Calculated properties

monoclinic hafnium oxide in P21/c, Zr(Hf)-Al(Hf) pair by HSE06 (remark: shallow levels aren't counted) → lowest stable charge -1 e
bixbyite yttrium oxide, Ge(Y)-Ge(Y) pair by HSE06 (remark: some electrons of Ge_Y–Ge_Y(-4) may be the host's own; the host may rearrange around Ge_Y–Ge_Y(-4); shallow levels aren't counted) → lowest stable charge -4 e
alpha-quartz SiO2 in P3221, S on O's site by HSE06 (remark: shallow levels aren't counted) → lowest stable charge 0 e
ordered Hf0.5Zr0.5O2 in Pc, Ga(Hf)-Al(Zr) pair, ordered alloy structure by HSE06 (remark: some electrons of Al_Zr–Ga_Hf(-4) may be the host's own; the host may rearrange around Al_Zr–Ga_Hf(-4); shallow levels aren't counted) → lowest stable charge -4 e